Computed values

AlGa3Sb4 (space group P-43m) / GGA-PBEsol / arithmetic mean of the Voigt and Reuss shear moduli: 30.60 GPa / aggregate Young's modulus Y (VRH): 76.94 GPa / ΔH_mix relative to GaSb (F-43m) and AlSb (F-43m): 3.161 meV/atom / ν (Hill average): 0.257 / Vickers hardness HV from an empirical formula: 4.621 GPa / aggregate compressional wave velocity VP: 4.233 km/s
Cu3Al4 (space group C2/m) / EAM (force field) (remark: doubtful: it relaxed to a cell whose proportions differ from the given one's by over 8%) / arithmetic mean of the Voigt and Reuss shear moduli: 63.90 GPa / aggregate Young's modulus Y (VRH): 168.9 GPa
TiNb2CN2 (space group I4mm) / MACE-MPA-0 (machine-learned potential) / arithmetic mean of the Voigt and Reuss shear moduli: 141.5 GPa / aggregate Young's modulus Y (VRH): 364.7 GPa / second-order elastic constant C11: 504.0 GPa / second-order elastic constant C12: 277.6 GPa / second-order elastic constant C13: 149.0 GPa / second-order elastic constant C33: 461.4 GPa
VMnCrAlO6 (space group R3) / PET-OMat-S (machine-learned potential) / arithmetic mean of the Voigt and Reuss shear moduli: 50.70 GPa / aggregate Young's modulus Y (VRH): 139.3 GPa / second-order elastic constant C11: 261.3 GPa / second-order elastic constant C12: 206.1 GPa / second-order elastic constant C13: 118.6 GPa / second-order elastic constant C33: 260.9 GPa